Computed values

magnesium zirconium tantalum oxide (MgZrTa2O8) (Cm); PBE; shortest distance from Mg to its first shell of neighbours 2.055 Å; longest distance from Mg to its first shell of neighbours 2.282 Å
WSeTe (P-6m2), +1% biaxial strain in the (0001) plane; PBE+D3(BJ); calculated smallest direct gap 0.608 eV